With HSE06-D3(BJ)//r2SCAN+rVV10, we obtain for the etch step (*Si)3Si• + CH3F(g) → (*Si)3SiF + CH3(g) (the dangling bond taking F from CH3F) on Si(111) with one F bonded to every outermost Si atom (A = 1.15 nm² per surface cell) (remark: not checked against measurements) an adsorption energy before reaction (negative if bound) of -0.24 eV, a reaction energy (from the separated reactants to the separated products) of -0.70 eV, a reaction energy (from the separated reactants to the adsorbed products, before desorption) of -0.81 eV and a desorption energy of the gaseous product of 0.11 eV.
With ωB97M-V//r2SCAN+rVV10, we obtain for the etch step (*O)SiF3 + HF(g) → *OH + SiF4(g) (HF breaking the last Si-O back bond, with a neighbouring group of the surface as the proton's relay; once the site has reacted with 2 HF) on a-SiO2 with 4.1 OH/nm² (four-coordinate silicon site, initial bond distances 1.56, 1.57 and 1.57 Å to fluorine and 1.60 Å to oxygen, 1.45 nm² cell) (remark: not checked against measurements; one patch of a glass that a learned potential made; one site of one small amorphous model; the surface is metastable, as it has a lower form) an adsorption energy before reaction (negative if bound) of -0.58 eV, a reaction energy (from the separated reactants to the separated products) of -0.17 eV, a reaction energy (from the separated reactants to the adsorbed products, before desorption) of -0.46 eV and a desorption energy of the gaseous product of 0.30 eV.